## W3N in R-3c
Meep, on r2SCAN results
ER of the wire-grid polarizer (WGP) at 365 nm: 42.1 dB
transmittance of the wire-grid polariser at a wavelength of 365 nm: 62 %

## AgBaSb in P6$_{3}$/mmc, No. 194
r2SCAN results
bulk modulus: 43 GPa